DFT results

With HSE06, we obtain for NaZr2AsTe2 [R-3m] a mean atomic volume of 25.0 Å3/atom.
Calculations on Zn2BeMnO4 [I-42m, #121] with CAM-B3LYP yield a mean atomic volume of 10.7 Å3/atom.
Calculations on Al2NiSc [Cmcm, #63] with PET-OMat-S (machine-learned potential) yield a mean atomic volume of 16.0 Å3/atom.
With PBEsol, we obtain for Sn2Pb2MgS5 [Imm2, #44] a mean atomic volume of 23.4 Å3/atom.
Calculations on TaTlCsSI5 [Imm2, #44] with HSE06 yield a mean atomic volume of 43.5 Å3/atom.
With PBEsol, we obtain for NiCo3V2 [Cmmm, #65] (at 5 GPa) a mean atomic volume of 10.6 Å3/atom.
Calculations on lutetium(III) selenide [R-3c, #167] with PBEsol yield a mean atomic volume of 26.3 Å3/atom.
With r2SCAN, we obtain for YSeO3F [P21/m, #11] a mean atomic volume of 16.7 Å3/atom.
With PBEsol, we obtain for WAg3O3F3 [R3, #146] a mean atomic volume of 14.1 Å3/atom.
With PET-OMAD-S (machine-learned potential), we obtain for ZnZr3 [I4/mmm, #139] a mean atomic volume of 19.8 Å3/atom.
With AM05, we obtain for ScMg3 [P63/mmc] a mean atomic volume of 22.5 Å3/atom.
Calculations on Al2BaTe2Se2 [Pnc2, #30] with r2SCAN yield a mean atomic volume of 32.7 Å3/atom.
With BEEF-vdW, we obtain for ZnCuNiY [R3m, #160] a mean atomic volume of 17.4 Å3/atom.
With r2SCAN, we obtain for Ga3N2As [P3m1, #156] a mean atomic volume of 14.7 Å3/atom.
Calculations on ordered InP0.8Sb0.2 [Imm2, #44] with SG4 yield a mean atomic volume of 26.9 Å3/atom.
Calculations on In5AuY [P4/mmm, #123] with HSE06 yield a mean atomic volume of 24.5 Å3/atom.